DFT results

According to DFT-LDA, Al5Ru [I4/mcm] has a near-Fermi-level density of states (DOS, window half-width ≈ 0.4 eV) of 0.456 states/eV per atom.

At the r2SCAN meta-GGA level, Pt substituting for Pd in Mg2YPd [Cmcm] (1 in 6) shows a near-Fermi-level density of states (DOS, window half-width ≈ 0.4 eV) of 0.527 states/eV per atom.

At the DFT-LDA level, α-AgMgSb shows a near-Fermi-level density of states (DOS, window half-width ≈ 0.4 eV) of 0.134 states/eV per atom.

According to HSE06 hybrid DFT, a neutral native Sr interstitial in AgPd2Sr5 [Fmmm] (simulation box of 32 atoms) has a near-Fermi-level density of states (DOS, window half-width ≈ 0.4 eV) of 0.532 states/eV per atom.